Calculated properties

When CdIn<sub>2</sub>Te<sub>4</sub> (space group I4/m, No. 87) is calculated with GLLB-SC, the calculated smallest direct gap is 1.356 eV. When CdIn2Te4 (I-4) is measured, the smallest direct gap is 1.25 eV (293 K, unpolarized, optical absorption).
We ran r2SCAN+D3(BJ)+SOC on Zr6WPt (space group I4/mmm) and found that its density of states within about 0.2 eV of the Fermi level is 0.999 states/eV per atom.
When TiMoRu<sub>3</sub>Ni<sub>3</sub> (space group P4mm, No. 99) is calculated with DFT-PBEsol, the volume is 12.7 Å³/atom.
We ran DSH on chalcopyrite CuAlS<sub>2</sub> and found that its calculated smallest direct gap is 3.899 eV. When it is measured, the band gap is 3.49 eV (chalcopyrite).
We ran MACE-MPA-0 (machine-learned potential) on HfZrNiSi3 (space group Amm2) and found that its volume is 16.2 Å³/atom.
When Ti<sub>3</sub>Mo<sub>2</sub>Pt (space group P4/mmm, No. 123) (at 6 GPa) is calculated with TM, the calculated band gap is 0.00 eV.
When MoS<sub>3</sub> (space group Imma, No. 74) is calculated with DFT (r2SCAN), the volume is 19.3 Å³/atom.
When NbAu<sub>2</sub> (space group P6/mmm, No. 191) is calculated with hybrid DFT (HSE06), the calculated band gap is 0.00 eV.
When Hg<sub>2</sub>Zn<sub>3</sub>SeTe<sub>4</sub> (space group R3m, No. 160) is calculated with DFT (r2SCAN), the energy of formation is -0.41 eV/atom.
When Sc<sub>4</sub>Au<sub>3</sub>In (space group R-3m, No. 166) (at 3 GPa) is calculated with DFT (r2SCAN), the volume is 19.5 Å³/atom.
When MnNiPtAl (space group F-43m, No. 216) is calculated with hybrid DFT (HSE06), the volume is 13.8 Å³/atom.
When Sr<sub>2</sub>AuZn (space group Amm2, No. 38) is calculated with PET-MAD-S 1.6 (machine-learned potential), the volume is 30.1 Å³/atom.
We ran HISS on IrPtAl<sub>2</sub> (space group Fm-3m, No. 225) and found that its calculated band gap is 0.00 eV.
We ran SevenNet-l3i5 (machine-learned potential) on Hf2Zr2O (space group P-3m1) and found that its lowest optical phonon at the zone centre (negative if imaginary) is 56.93 cm⁻¹.
When InNbO4 (space group P2/c) (+3% shear strain between [100] and [010]) is calculated with hybrid DFT (HSE06), the calculated band gap is 4.87 eV.
We ran HSE06+BSE on wurtzite BN (+2.4% uniaxial strain along [1-100]) and found that its refractive index at 589 nm with excitons is 2.200. In the lab, unstrained BN (phase not stated) shows a refractive index of 2.1.